Calculated properties

Formula, Symmetry, Theory, Mixing energy relative to MgO and CdO in the Fm-3m structure [meV per atom]
Mg₃CdO₄, "Pm-3m, No. 221", PBEsol, 125.9